{"compound": "monoclinic CsLi2H3O3", "space_group": "#11", "method": "vdW-DF2", "calculated largest eigenvalue gap in the neighborhood of the Fermi level [eV]": 4.270, "calculated energy of the lowest unoccupied state relative to the highest occupied state [eV]": 4.270}
{"compound": "trigonal Sr3NiAl3Ge2", "space_group": "#157", "system": "neutral Al monovacancy (VAl), 27-atom supercell", "method": "r2SCAN", "mean outward relaxation of the nearest neighbours around the defect [angstrom]": 0.250, "largest atomic shift in the host crystal [angstrom]": 0.437}
{"compound": "orthorhombic PuOsB4", "space_group": "#65", "system": "neutral Pu monovacancy (VPu), 24-atom supercell", "method": "PBEsol", "remark": "not the ground state", "DOS within ~0.4 eV of E_F [states/eV per atom]": 0.749, "spin polarization around the Fermi energy [%]": 73.17, "net spin magnetic moment per cell [μB]": 12.9, "maximum local spin moment [μB]": 4.033}
{"compound": "β-InSe", "space_group": "P63/mmc", "method": "r2SCAN+rVV10", "unit cell dimension a [angstrom]": 4.016, "c lattice constant [angstrom]": 17.02, "experiment": "a = 4, c = 16.62 Å (β, exfoliated flakes, X-ray diffraction)"}